DFT results

When C10H5ClO3 (P-1, No. 2) (6 GPa) is calculated with r2SCAN+D3(BJ)-ATM, the conduction-band effective mass is 2.44 m_e.
When MgBeZn2O4 (I-42m, No. 121) is calculated with DFT (r2SCAN), the conduction-band effective mass is 0.32 m_e.
We ran optB88-vdW on C10H18Br2N4S2Sn (P-1, No. 2) (-2.4% uniaxial strain parallel to [010]) (remark: doubtful: the cells may differ in a second way, such as a distortion that only some of them made, so their differences needn't come from the stated change) and found that its conduction-band effective mass is 3.17 m_e.
We ran rVV10 on Zr2PtS6 (C2/m) (at 6 GPa) (remark: doubtful) and found that its conduction-band effective mass is 1.39 m_e.
We ran rVV10 on silver cyanide (R3m, No. 160) and found that its conduction-band effective mass is 0.62 m_e.
We ran DFT-LDA on RbCdBiBr6 (P312, No. 149) (remark: doubtful: it relaxed to a cell whose proportions differ from the given one's by over 8%) and found that its conduction-band effective mass is 0.74 m_e.
When CuCAsS (R3m, No. 160) is calculated with DFT (r2SCAN) (remark: doubtful: the gap is so narrow that the bands may be inverted), the conduction-band effective mass is 0.69 m_e.
When half-Heusler TiPtGe (F-43m, No. 216) is calculated with DFT (PBEsol), the conduction-band effective mass is 0.54 m_e.
We ran TASK on C4Cl6 (C2/m, No. 12) and found that its conduction-band effective mass is 2.47 m_e.
When MgHfTiO5 (Cmc2_1, No. 36) (biaxially strained by +2.4% in the (001) plane, cell otherwise fixed) is calculated with DFT (PBEsol) (remark: doubtful), the conduction-band effective mass is 2.84 m_e.
When GeCO4 (I-4) is calculated with DFT (PBEsol), the conduction-band effective mass is 0.64 m_e.
When Rb2InBiCl6 (R3, No. 146) is calculated with mBJ, the conduction-band effective mass is 0.75 m_e.
When Cd2SSe (P3m1, No. 156) (under +3.38% shear between [11-20] and [1-100]) is calculated with DFT (PBEsol), the conduction-band effective mass is 0.08 m_e.
When ilmenite zinc metastannate is calculated with DFT (r2SCAN), the conduction-band effective mass is 0.22 m_e.
We ran DFT (PBEsol) on Sr9Te2SeC9 (P-62m, No. 189) and found that its conduction-band effective mass is 1.24 m_e.
We ran DFT (PBEsol) on ScAgSe2 (R-3m, No. 166) and found that its conduction-band effective mass is 1.12 m_e.
When MgHF (Pmn2_1, No. 31) is calculated with LAK, the conduction-band effective mass is 0.71 m_e.
We ran hybrid DFT (HSE06) on Hf2ZrTiO8 (C2/m, No. 12) and found that its conduction-band effective mass is 1.08 m_e.
When ilmenite-type lithium niobate (R-3, No. 148) (+1.5% uniaxial strain parallel to [1-100]) is calculated with hybrid DFT (HSE06) (remark: doubtful), the conduction-band effective mass is 2.18 m_e.
We ran WC on orthorhombic zinc tin nitride (Pna2_1, No. 33) (remark: doubtful: the gap is so narrow that the bands may be inverted) and found that its conduction-band effective mass is 0.04 m_e.
We ran hybrid DFT (HSE06) on SbB3N4 (Cm, No. 8) (using the AlB3N4 cell parameters) and found that its conduction-band effective mass is 0.59 m_e.
When Na4HgP2 (R-3m, No. 166) is calculated with PBEsol+D3(BJ), the conduction-band effective mass is 0.22 m_e.
When Zn4S2SeTe (P3m1, No. 156) (+1% uniaxial strain parallel to [0001]) is calculated with GLLB-SC, the conduction-band effective mass is 0.15 m_e.
When anatase-type zirconium dioxide (I4_1/amd, No. 141) is calculated with DFT (PBEsol), the conduction-band effective mass is 0.61 m_e.
When Ga4AlP5 (R3m, No. 160) (+0.8% (0001) biaxial strain) is calculated with DFT (PBEsol), the conduction-band effective mass is 0.38 m_e.
We ran r2SCAN+D3(BJ)-ATM on C12H8AgN5O3 (C2) (at 1 GPa) and found that its conduction-band effective mass is 2.20 m_e.
When In2Al3P5 (R3m, No. 160) is calculated with DFT (PBEsol), the conduction-band effective mass is 0.35 m_e.
We ran DFT (r2SCAN) on scheelite-type calcium molybdate (I4_1/a, No. 88) (+1.6% (100) biaxial strain) and found that its conduction-band effective mass is 2.63 m_e.
We ran mBEEF on Na2InBiI6 (R3) and found that its conduction-band effective mass is 0.85 m_e.
When C10O10Mn2 (C2/c, No. 15) (using the C10O10Tc2 cell parameters) is calculated with vdW-DF2 (remark: doubtful), the conduction-band effective mass is 6.26 m_e.
When cubic cadmium sulphide (F-43m, No. 216) (under +0.75% shear between [110] and [001]) is calculated with r2SCAN+D4, the conduction-band effective mass is 0.15 m_e. Measurements on unstrained CdS (P63mc) find an electron mass of 0.2 m_e (at Γ).
When Ac2OH4 (R-3m, No. 166) is calculated with mBJ (remark: doubtful), the conduction-band effective mass is 1.79 m_e.